DFT results

Calculations on Be2Ge2PAs3 (C2) with r2SCAN yield a mean As–neighbor distance (4 nearest neighbors) of 2.341 angstrom.